Simulation summary

compound, space group, case, functional, remark, result
TaN, P-62m, "Re migration by the vacancy mechanism, on Ta's site, paired with a vacancy of Ta, rich limits set by the pure elements or spontaneous vacancies, ignoring other compounds", r²SCAN, this method missed its lab check; may not be converged with the cell's size; diffusion in real samples may be far faster, activation energy of diffusion with equilibrium vacancies (Ta-rich) 6.09 eV; activation energy of diffusion with equilibrium vacancies (N-rich) 3.39 eV
amorphous In-Zn-O with In:Zn = 5:1, -, "O atom (bonded to 4 In at 2.09 to 2.49 Å) (the lower in coupling of 2 such), defect-free, quenched sample 3", LAK on r2SCAN geometries, "such values missed their lab check; a learned potential made the glass; the sign means little, as η is near 1", quadrupole coupling C_Q of ¹⁷O -1.32 MHz
(0001) face of β-Si₃N₄ bearing 6.0 NH₂ and 6.0 NH per 100 Å², -, "reaction N-W(NtBu)2(NMe2)* + NH3 + NH3 → N-W(NtBu)2(NH2)* + HNMe2 + NH3 (co-reactant's ligand exchange; following N-H* + W(NtBu)2(NMe2)2 → N-W(NtBu)2(NMe2)* + HNMe2; the grafted W is bonded to one NH of the surface), 1.50 nm² cell", r2SCAN+rVV10, -, zero-point correction to the activation barrier (from the adsorbed state) -0.12 eV; zero-point correction to the transition-state energy (relative to the separated reactants) 0.01 eV; zero-point correction to the co-adsorption energy of both molecules before reaction 0.13 eV; zero-point correction to the reaction energy (from the separated reactants to the separated products) 0.08 eV
the second intermediate in the aqueous cleavage of the Si-N bond of Si(NHSiH3)2F-NHSiH3 (a cluster model of silicon nitride) by acid hydrolysis with H3O⁺, -, "3 further explicit waters, etchant at 1 mol/L, associative path; at this point: adduct", B3LYP-D4/C-PCM, -, angle between the new bond and the bond to the leaving group 89 degrees